Q: What does r2SCAN+D3(BJ) give for PdSeS [No. 156]?
A: The density of states within about 0.4 eV of the Fermi level is 0.329 states/eV per atom.

Q: What does optB86b-vdW give for NbVMo8Si6 [No. 5]?
A: The density of states within about 0.4 eV of the Fermi level is 0.646 states/eV per atom.

Task: estimate the r2SCAN+rVV10 result for a Ga atom occupying a Pt lattice site (site 3 of 3) in Pt5Au [No. 123] (1 of 20 replaced).
Answer: density of states within about 0.4 eV of the Fermi level 1.095 states/eV per atom

Q: What does MGGAC give for AgAl [No. 166]?
A: The density of states within about 0.4 eV of the Fermi level is 0.247 states/eV per atom.

Q: What does r2SCAN+SOC give for Ti5Se4 [No. 87]?
A: The density of states within about 0.4 eV of the Fermi level is 0.742 states/eV per atom.

Task: estimate the DSH result for a neutral Te-on-Zn antisite in BeZnTe2 [No. 156] (periodic cell with 36 atoms).
Answer: calculated widest gap near the Fermi level 1.543 eV and calculated gap between filled and empty levels 1.543 eV

Q: What does PBEsol give for a (001) film of Ir6NiGa5 (about 13 Å thick ({110} on the underlying cubic axes), with Al for the outermost Ga)?
A: The net magnetic moment is 0.1 μB per atom.

Task: estimate the EAM (force field) result for AuAg4 [R-3m].
Answer: volume 17 Å³ per atom

Q: What does HSE06 give for a (1 0 1)-oriented surface of MgLa4Cu [No. 123] (10.6 Å thick film)?
A: The density of states within about 0.2 eV of the Fermi level is 0.874 states/eV per atom.

Task: estimate the optPBE-vdW result for the (010) surface of Ti4Mo3 [Cm] (6.3 Å film).
Answer: density of states within about 0.2 eV of the Fermi level 1.529 states/eV per atom

Task: estimate the HSE06 result for the (010) surface of Y2IrNi [P21/m] (8.1 Å film).
Answer: density of states within about 0.2 eV of the Fermi level 0.509 states/eV per atom

Q: What does r²SCAN give for Pt2Ni3CuAl6 [No. 38]?
A: The lattice constant a is 2.938 Å, the lattice constant b is 5.955 Å and the lattice constant c is 17.60 Å.

Q: What does MS-PBEl give for a neutral In vacancy defect in Mg4Ag3In [No. 123] (periodic cell with 64 atoms)?
A: The density of states within about 0.4 eV of the Fermi level is 0.269 states/eV per atom.

Q: What does optB88-vdW give for VMo4Si10 [No. 139]?
A: The density of states within about 0.4 eV of the Fermi level is 0.210 states/eV per atom.

Q: What does PBEsol give for a Ge atom occupying an In lattice site (site 2 of 4) in In2AsSb [No. 1] (1 of 16 replaced)?
A: The calculated gap between filled and empty levels is 0.000 eV.

Q: What does LAK give for ScAlCl6 [R3] (remark: doubtful: it includes the strain energy of another functional's geometry)?
A: The formation energy is -2.1 eV per atom.